| crystal | space group | method | heat of formation [eV per atom] |
|---|---|---|---|
| monoclinic IrO3Sr | - | r2SCAN | -1.81 |
| NaS2Sc | R-3m, No. 166 | HSE06 | -1.95 |
| LiO2Sb | P21/c, No. 14 | PBE | -1.61 |
| CrO6Rb3Sc2 | C2/m, No. 12 | r2SCAN | -2.61 |